* La7Ga16HfO36 [P1, no. 1]: HSE computed bandgap 1.08 eV